| compound | system | theory | remark | segregation energy from the film center, negative if favorable [eV per Sr] |
|---|---|---|---|---|
| freestanding (-111)-oriented monoclinic ZrO$_{2}$ (P21/c) thin film with a thickness of 6 cation layers | 1 Zr of the second cation layer replaced by Sr, with 1 O vacancy, per 44 Å² cell, no adsorbates | LDA on r2SCAN+rVV10 geometries | the same calculation in r2SCAN+rVV10 missed its lab check; includes a move of the O vacancy to the surface | -0.959 |